Calculated properties

amorphous gallium zinc oxide with an atomic Ga:Zn ratio of 1:2, O atom (bonded to 4 Zn; 3.74 Å from the defect) at an O vacancy (charge +2; the missing O was bonded to 1 Ga and 3 Zn; nearest metals Ga at 2.1 Å, Zn at 2.3 Å, Zn at 2.4 Å, Zn at 2.5 Å and Zn at 3.2 Å) by LAK on r2SCAN geometries (remark: such values missed their lab check; a learned potential made the glass) -> C_Q (e²qQ/h) of ¹⁷O 2.50 MHz
In-Ga-Zn oxide (amorphous, 2:1:3 metal atomic ratio), O atom (bonded to 2 In and 2 Zn; 2.79 Å from the defect) at an O vacancy (charge +2; the missing O was bonded to 2 Ga and 2 Zn; nearest metals Ga at 1.9 Å, Zn at 2.4 Å, Ga at 2.4 Å, Zn at 2.5 Å and Zn at 3.6 Å) by LAK on r2SCAN geometries (remark: such values missed their lab check; a learned potential made the glass; includes a lasting rearrangement of the glass; the sign means little, as η is near 1) -> C_Q (e²qQ/h) of ¹⁷O -1.48 MHz
amorphous In-Ga-Zn oxide (In:Ga:Zn = 4:1:1), O atom (bonded to 3 In and 1 Ga; 2.69 Å from the defect) at an O vacancy holding two H (charge 0; as two H on metals; the missing O was bonded to 3 In; nearest metals In at 2.1 Å, In at 2.2 Å, In at 2.2 Å, In at 3.0 Å and In at 3.4 Å) by r2SCAN (remark: such values missed their lab check; a learned potential made the glass) -> C_Q (e²qQ/h) of ¹⁷O -2.67 MHz, η (EFG) 0.68
In-Ga-Zn oxide (amorphous, 1:3:2 metal atomic ratio), O atom (bonded to 1 In and 2 Ga; to 1 In, 2 Ga and 1 Zn without the defect; 2.46 Å from the defect) at interstitial H (charge -1; as H on metal; nearest metals In at 1.9 Å, Ga at 1.9 Å, Zn at 2.0 Å, Ga at 3.1 Å and Ga at 3.3 Å) by r2SCAN (remark: such values missed their lab check; a learned potential made the glass; usually not the lowest form at this charge) -> C_Q (e²qQ/h) of ¹⁷O 5.07 MHz, η (EFG) 0.61
In-Ga-Zn oxide (amorphous, 1:1:2 metal atomic ratio), O atom (bonded to 1 In and 3 Zn at 1.93 to 2.14 Å), defect-free, quenched sample 7 by r2SCAN with semicore states (remark: such values missed their lab check; a learned potential made the glass) -> C_Q (e²qQ/h) of ¹⁷O 3.21 MHz
amorphous indium gallium oxide with an atomic In:Ga ratio of 1:5, O atom (bonded to 3 Ga; 3.58 Å from the defect) at an O vacancy holding one H (charge -1; as H on metal; the missing O was bonded to 1 In and 2 Ga; nearest metals Ga at 1.7 Å, In at 1.9 Å, Ga at 2.1 Å, Ga at 3.1 Å and Ga at 3.6 Å) by LAK on r2SCAN geometries (remark: such values missed their lab check; a learned potential made the glass; metals trap two of the electrons, and in HSE06 such forms are almost never as stable as charge +1) -> C_Q (e²qQ/h) of ¹⁷O 5.36 MHz
amorphous gallium zinc oxide with an atomic Ga:Zn ratio of 1:1, O atom (bonded to 1 Ga and 2 Zn at 1.82 to 2.00 Å), defect-free, quenched sample 8 by r2SCAN with semicore states (remark: such values missed their lab check; a learned potential made the glass) -> C_Q (e²qQ/h) of ¹⁷O 5.50 MHz
amorphous indium gallium oxide with an atomic In:Ga ratio of 2:1, O atom (bonded to 3 In and 1 Ga; to 2 In and 1 Ga without the defect; 3.36 Å from the defect) at an O vacancy (charge +2; the missing O was bonded to 4 In; nearest metals In at 2.3 Å, In at 2.3 Å, In at 2.5 Å, In at 2.7 Å and Ga at 3.8 Å) by r2SCAN (remark: such values missed their lab check; a learned potential made the glass) -> C_Q (e²qQ/h) of ¹⁷O 2.90 MHz, η (EFG) 0.48
amorphous indium gallium oxide with an atomic In:Ga ratio of 3:1, O atom (bonded to 2 In and 2 Ga; 2.93 Å from the defect) at an O vacancy with one H 2.6 Å away (charge -1; as H on metal; the missing O was bonded to 3 In; the metals nearest to the vacant site are In at 1.6 Å, In at 2.2 Å, In at 2.5 Å, In at 2.8 Å and Ga at 3.0 Å) by r2SCAN (remark: such values missed their lab check; a learned potential made the glass; it may ionize in a larger cell; metals trap two of the electrons, and in HSE06 such forms are almost never as stable as charge +1) -> C_Q (e²qQ/h) of ¹⁷O 3.26 MHz, η (EFG) 0.41
In-Ga-Zn oxide (amorphous, 1:3:6 metal atomic ratio), O atom (bonded to 1 Ga and 3 Zn; 2.56 Å from the defect) at an O vacancy holding one H (charge -1; as H on metal; the missing O was bonded to 4 Zn; nearest metals Zn at 1.6 Å, Zn at 1.8 Å, Zn at 1.8 Å, Zn at 2.3 Å and Zn at 3.1 Å) by LAK on r2SCAN geometries (remark: such values missed their lab check; a learned potential made the glass; metals trap two of the electrons, and in HSE06 such forms are almost never as stable as charge +1) -> C_Q (e²qQ/h) of ¹⁷O -3.31 MHz
amorphous indium zinc oxide with an atomic In:Zn ratio of 2:1, O atom (bonded to 3 In and 1 Zn; 2.54 Å from the defect) at interstitial H (charge -1; as H on metal; nearest metals Zn at 2.0 Å, In at 2.0 Å, Zn at 2.0 Å, Zn at 2.3 Å and Zn at 3.1 Å) by HSE06 on r2SCAN geometries (remark: such values missed their lab check; a learned potential made the glass; it may ionize in a larger cell; usually not the lowest form at this charge) -> C_Q (e²qQ/h) of ¹⁷O -2.96 MHz
amorphous gallium zinc oxide with an atomic Ga:Zn ratio of 5:1, O atom (neighbours Ga at 1.89 Å (which has 5 O), Ga at 2.00 Å (5 O), Zn at 2.06 Å (5 O), Ga at 2.07 Å (5 O); 3.49 Å from the defect) at interstitial H (charge -1; as H on metal; nearest metals Ga at 1.6 Å, Ga at 2.7 Å, Ga at 3.2 Å, Ga at 3.2 Å and Zn at 3.4 Å) by HSE06 on r2SCAN geometries (remark: such values missed their lab check; a learned potential made the glass; usually not the lowest form at this charge; includes a lasting rearrangement of the glass) -> C_Q (e²qQ/h) of ¹⁷O 3.16 MHz, η (EFG) 0.25